Simulation summary

Al(C₂H₅)₂(CH₃) surface species on an Al₃Ti(110) slab with aluminum termination by rev-vdW-DF2 (remark: this method missed its lab check; some starts fell apart, so it may be short-lived) => adsorption energy E_ads (negative = bound) -1.09 eV, formation energy relative to Al(s), CH₄(g) and H₂(g) 2.52 eV
Al–As pair (neutral atoms, isolated), lowest-energy electronic state found by scalar-relativistic r2SCAN => gap from the lowest to the next electron configuration found with the atoms 0.3 Å apart 0.09 eV, gap from the lowest to the next electron configuration found with the atoms 0.35 Å apart 0.25 eV, gap from the lowest to the next electron configuration found with the atoms 0.4 Å apart 0.59 eV, gap from the lowest to the next electron configuration found with the atoms 1.8 Å apart 0.32 eV, gap from the lowest to the next electron configuration found with the atoms 2 Å apart 0.36 eV, gap from the lowest to the next electron configuration found with the atoms 2.2 Å apart 0.58 eV
bare molybdenum(110), reaction C6H13* + H2 → C6H14 + H* at a full inhibitor layer of hexanethiol (bound by HexSH → C6H13* + S* + ½ H2; 2.6 per nm²), supercell area 1.54 nm², p_gas = 10 Pa by transition-state theory on r2SCAN+rVV10 (remark: this method missed its lab check on layers' densities and losses) => log10 k in s⁻¹ for the product desorption step at 250 °C 10.7, lg of the reactive collision probability at the surface at 250 °C -3.8
Cu-Al compound CuAl (C2/m, monoclinic), interstitial Cu (Cuᵢ), lowest-energy non-dumbbell interstitial found, in an open site, β = 125° by RPBE + dilute-defect thermodynamics with r2SCAN vibrations (remark: not checked against measurements) => log₁₀ of the thermal-equilibrium defect concentration per lattice site at 400 °C at exact stoichiometry -3.4, log10 of the equilibrium defect concentration per lattice site at 400 °C with 0.2 at.% excess Al -3.7, log10 of the equilibrium defect concentration per lattice site at 400 °C with 0.2 at.% excess Cu -3.1
gas-phase reaction CoF2 + SiH4 → CoHF + SiH3F by r2SCAN-D4//PBE0-D3(BJ) (remark: not checked against measurements; the program warned about an electronic state; oxidative addition wasn't searched) => single-step enthalpy of the transition state relative to separated reactants at 298 K 14.9 kJ/mol
diamond cubic Si, Cu–C defect pair (Cuᵢ–C_{Si}), overall spin moment 0 μB when the defect charge is +1, 1 μB when it is 0 by DFT (r2SCAN) (remark: one charge is never the lowest (negative U); the pair isn't bound at some charges; such energies were too low in their lab check) => vertical photoluminescence energy for electron capture at charge +1 0.12 eV, Franck-Condon photoionization energy for electron release from charge 0 0.17 eV, vertical emission energy for radiative hole capture at charge state 0 0.60 eV, vertical excitation energy from the VBM to the defect level, initial charge state +1 0.65 eV
gas-phase dissociative electron attachment e⁻ + SiEtCl2 → SiEtCl⁻ + Cl by ωB97M-V//ωB97X-D3(BJ) (remark: not checked against measurements) => thermochemical threshold at 0 K 2.50 eV
bare copper(111), reaction RuCpEt(CO)2 → Ru(C5H5)Et(CO)* + CO* (RuCpEt(CO)2 = dicarbonyl(cyclopentadienyl)(ethyl)ruthenium), supercell area 0.88 nm², p_gas = 10 Pa by transition-state theory on optB88-vdW//r2SCAN+rVV10 (remark: r2SCAN+rVV10 missed its lab check on sticking probabilities; the product can fall back, so it assumes a further step that takes 1 s) => log10 of the site-normalized net reaction rate in s⁻¹ at 150 °C, with competing channels neglected -6.6, log10 of the site-normalized net reaction rate in s⁻¹ at 250 °C, with competing channels neglected -8.0, log10 of the site-normalized net reaction rate in s⁻¹ at 350 °C, with competing channels neglected -8.9, log10 of the site-normalized net reaction rate in s⁻¹ at 450 °C, with competing channels neglected -9.6